Simulation summary

SrCaHf2O6 in Pmc21; r2SCAN meta-GGA; elastic constant (C11): 310 GPa; elastic constant (C12): 95.0 GPa; elastic constant (C13): 93.4 GPa; elastic constant (C22): 281 GPa; elastic constant (C23): 120 GPa; elastic constant (C33): 298 GPa
Ga5P3Te2S in Pmm2; r2SCAN meta-GGA; elastic constant (C11): 124 GPa; elastic constant (C12): 16.0 GPa; elastic constant (C13): 37.6 GPa; elastic constant (C22): 143 GPa; elastic constant (C23): 39.3 GPa; elastic constant (C33): 89.3 GPa